First-principles data

Experimentally, K2CdSnS4 (monoclinic) has a band gap of 2.2 eV.
Task: estimate the BEEF-vdW result for K₂CdSnS₄ (C2, #5).
Answer: theoretical max. energy gap near EF 2.132 eV and theoretical gap between the highest occupied and lowest unoccupied levels 2.132 eV

Task: estimate the HSE result for a neutral Be vacancy (10-fold site) in Be17Zr2 (R-3m) (38-atom cell, Be-rich) (remark: doubtful: it includes the strain energy of another functional's geometry).
Answer: formation energy E_f 2.1 eV

Task: estimate the HSE result for RhAl₃S₆ (R3̄, #148).
Answer: electron effective mass 0.66 m_0

Q: What does vdW-DF3-opt1 give for the (010) surface of Sr2Ni2Sn2N (C2/m) (10.4 Å film) (remark: doubtful: it includes the strain energy of another functional's geometry)?
A: The surface energy is 1.1 J/m2.

Q: What does GGA-PBEsol give for a thin film exposing the (101) face of Y₅RuAg₄ (thickness: approx. 10 Å, indexing: ordered cell, substitution: Au for outermost Ag)?
A: The ⟨dNN⟩ is 2.918 Å, the thickness between the outermost atoms is 9.547 Å and the distance from a substituted site to the nearest host atom in the film is 2.900 Å.

Q: What does r²SCAN give for chlorine at the iodine position in Fr₂YInI₆ (Fm3̄m, #225) (substitution level 1/24)?
A: The substitution energy is -0.8 eV.

Task: estimate the HISS result for a (101̄0)-oriented Co₂AuCuSn₄ surface (P3̄m1, #164) (t_film = 7.0 Å) (remark: doubtful: it includes the strain energy of another functional's geometry).
Answer: surface energy 1.1 J/m2

Q: What does r²SCAN give for ScTiHf2Pd12 (I4/mmm)?
A: The volume per atom is 15 Å^3/atom.

Q: What does r2SCAN+rVV10+SOC give for Hf3IrAl3Si2 (P31m)?
A: The density of states within about 0.4 eV of the Fermi energy is 0.515 states/eV per atom.

Q: What does PET-OMat-S (machine-learned potential) give for Cs₅H₄Br (C2/m, #12)?
A: The lowest ω_opt(Γ) (< 0 if imaginary) is 28.20 cm⁻¹.

Q: What does Stillinger-Weber (force field) give for Cd5SSe4 (I-4)?
A: The lowest ω_opt(Γ) (< 0 if imaginary) is 99.89 cm⁻¹.

Task: estimate the GGA-PBEsol result for titanium at the hafnium position in Hf₄AlP (I422, #97) (substitution level 1/16).
Answer: substitution energy 0.2 eV